First-principles data

Si(100)-2×1 surface saturated with H–Si–Si–OH dimers, all oriented the same way within a row, Si atom (in SiH3; bonded to 3 H, and to O of the surface) of reacted Si2H6 (split into SiH3 (on Si) and H4OSi (with OH from the slab, with no bond to the surface)), θ = 0.85 nm⁻² / HSE06 ΔSCF on r2SCAN+rVV10 geometries (remark: its lab check passed, but had no case like this; other products may be lower) / Si 2p3/2 XPS peak position on a binding-energy scale zeroed at the adsorbate-free surface's vacuum level and calibrated with one measured line: 105.84 eV / Si 2p3/2 BE shift from the substrate signal: 2.16 eV